Crystal & Space group & Case & Functional & Remark & net spin moment [μ_B/atom] \\
\hline
BaUTe$_4$ & C2/m & - & PBEsol+SOC & doubtful & 0.3 \\
(001)-oriented orthorhombic bismuth iron oxide surface & - & 5.4 Å slab & PBEsol & not the ground state & 0.8 \\
CoNiCu$_4$ & P3m1 & - & PBEsol & - & 0.3 \\
α-Sr$_2$VO$_4$ & I4/mmm & - & vdW-DF & - & 0.1 \\
(100)-oriented ErOs$_2$Si$_2$ surface & I4/mmm & 4.1 Å slab & r²SCAN & doubtful: the cell isn't fully relaxed & 0.8 \\
(11$\bar{2}$0)-oriented KUF$_6$ surface & R$\bar{3}$ & 7.7 Å slab & LDA+U & - & 0.1 \\
MnCoSe$_2$ & P$\bar{4}$m2 & atomically thin sheet, layer count 2 & rVV10 & doubtful & 0.3 \\
Pd$_5$Ni$_2$ & I4/mmm & - & LDA & - & 0.4 \\
(100)-oriented MnNiCu$_2$ surface & I$\bar{4}$m2 & 5.4 Å slab & r2SCAN+rVV10 & - & 1.2 \\
(10$\bar{1}$0)-oriented K$_2$MnGeF$_6$ surface & R$\bar{3}$ & 5.2 Å slab & HSE12 & - & 0.5 \\
Mn$_2$Rh$_3$Ge & P$\bar{3}$m1 & - & PBEsol & - & 1.5 \\
CuMnO2F2 & Cmmm & - & r2SCAN+rVV10 & - & 0.7 \\